Calculated properties

CoMn2V3(PO4)6 (space group No. 1) by r2SCAN+U -> enthalpy of formation -2.40 eV atom⁻¹
MoIr2 (space group No. 62) by r²SCAN -> enthalpy of formation -0.36 eV atom⁻¹
TaNbMn2 (space group Fm-3m) by r²SCAN -> enthalpy of formation -0.05 eV atom⁻¹
K3Ce3HfS8 (space group No. 166) by r2SCAN+rVV10 -> enthalpy of formation -2.06 eV atom⁻¹
La3Ge2Si2 (space group No. 12) by r²SCAN -> enthalpy of formation -0.86 eV atom⁻¹
CsHgFe2Cl8 (space group No. 5) by r2SCAN+U+rVV10 -> enthalpy of formation -1.18 eV atom⁻¹
BaSn2Sb2 (space group R-3m) by r2SCAN+rVV10 -> enthalpy of formation -0.54 eV atom⁻¹
C10H10CuN2O4 (space group P-1) by r2SCAN+rVV10 -> enthalpy of formation -0.31 eV atom⁻¹
YbNi3Ga2 (space group No. 191) by r²SCAN -> enthalpy of formation -0.51 eV atom⁻¹
La3RuZn (space group No. 2) by r²SCAN -> enthalpy of formation -0.28 eV atom⁻¹
Fr2LiPuBr6 (space group No. 225) by r2SCAN+rVV10 -> enthalpy of formation -1.98 eV atom⁻¹
MoNi8Ir2 (space group No. 2) by r²SCAN -> enthalpy of formation 0.00 eV atom⁻¹
BaCaPt (space group P4/nmm) by r²SCAN -> enthalpy of formation -0.72 eV atom⁻¹
LaNiSn (space group Pnma) by r²SCAN -> enthalpy of formation -0.65 eV atom⁻¹
TaCo2Ir (space group No. 123) by r²SCAN -> enthalpy of formation -0.31 eV atom⁻¹
Y2Fe3B6 (space group Cmmm) by r²SCAN -> enthalpy of formation -0.47 eV atom⁻¹
Ra2Ag3CuSn2S8 (space group No. 1) by r2SCAN+rVV10 -> enthalpy of formation -0.91 eV atom⁻¹
SrMg2VF8 (space group No. 65) by r2SCAN+U -> enthalpy of formation -3.65 eV atom⁻¹
C15H15N3O2 (space group No. 2) by r2SCAN+rVV10 -> enthalpy of formation -0.11 eV atom⁻¹
Ti3Nb3Ge2 (space group R32) by r²SCAN -> enthalpy of formation -0.40 eV atom⁻¹
Ni5Ti(PO4)6 (space group No. 146) by r2SCAN+U -> enthalpy of formation -2.00 eV atom⁻¹
Ba5LaSe6 (space group C2/m) by r2SCAN+rVV10 -> enthalpy of formation -2.35 eV atom⁻¹
Ca5V3O12Cl apatite by r²SCAN -> enthalpy of formation -3.11 eV atom⁻¹
Sr3Pd4Ge4 (space group No. 71) by r²SCAN -> enthalpy of formation -0.77 eV atom⁻¹